First-principles data

We ran DFT (r2SCAN) on Co10Ni3Si30 (space group R-3m, no. 166) and found that its ΔE_f is -0.35 eV per atom.
We ran DFT (r2SCAN) on Al35MnN35O (space group P3m1, no. 156) and found that its ΔE_f is -1.63 eV per atom.
When CaGd2S6Th (space group Pmn21, no. 31) is calculated with DFT (r2SCAN), the ΔE_f is -2.30 eV per atom.
We ran DFT (r2SCAN) on Nb2Al2C (space group P63/mmc) and found that its ΔE_f is -0.41 eV per atom.
When B16IrV15 (space group Pmm2, no. 25) is calculated with DFT (r2SCAN), the ΔE_f is -0.86 eV per atom.
We ran DFT (r2SCAN) on As4BaS4Sc7 (space group Pmmm, no. 47) and found that its ΔE_f is -1.84 eV per atom.
We ran DFT (r2SCAN) on B4Co6HfSc (space group Pmmm, no. 47) and found that its ΔE_f is -0.47 eV per atom.
We ran r2SCAN+D4 on Li2Te7 (space group P-3m1, no. 164) and found that its ΔE_f is -0.28 eV per atom.